First-principles data

Task: estimate the PBEsol+DMFT result for a (001)-oriented MnFe2Co2 surface in Fmmm, orthorhombic (9.9 Å film).
Answer: largest lasting moment of a d shell in the paramagnet 2.856 μB and largest instantaneous moment of a d shell 3.233 μB

Task: estimate the HSE06 result for the (110) surface of SrCaAuAl in Amm2 (10.9 Å film).
Answer: calculated band gap 0.00 eV